{"compound": "AlAsGaSb", "space_group": "Cc", "method": "HSE", "calculated energy band gap [eV]": 1.62}
{"compound": "Mg4O8SiSn", "space_group": "F-43m", "method": "r²SCAN", "lowest optical phonon frequency at Γ (imaginary shown as negative) [cm-1]": 168.5, "orientation-averaged phonon thermal conductivity at 300 K [W/(m·K)]": 11.39, "directionally averaged lattice thermal conductivity at 300 K without isotope scattering [W/(m·K)]": 11.63}
{"compound": "V4WRu", "space_group": "Cmmm", "system": "-2% biaxial strain in the (001) plane", "method": "r2SCAN+D3(BJ)", "mean atomic volume [A^3/atom]": 13.1}
{"compound": "RuS2", "space_group": "P42/mnm", "method": "r²SCAN", "formation energy [eV atom⁻¹]": -0.40, "experiment": "RuS2 (Pa-3): formation enthalpy = -0.681 eV/atom (single crystal)"}